First-principles data

Calculations on theta-Al2O3 (C2/m) (-2% biaxial strain in the (001) plane) with CAM-B3LYP yield a calculated band gap E$_g$ of 10.24 eV. When unstrained Al2O3 (θ, C2/m) is measured, the band gap is 7.4 eV.
Calculations on As2SSe2 (R-3m) with rVV10 yield a formation energy of -0.15 eV/atom.